HSE06 hybrid DFT run on orthorhombic Co4NiRu (010) surface (Amm2), 5.0 Å thick layer finished: density of states within about 0.2 eV of the Fermi level = 0.223 states/eV per atom, spin polarisation near the Fermi level = 12.56 %, largest spin moment on one atom = 2.204 μB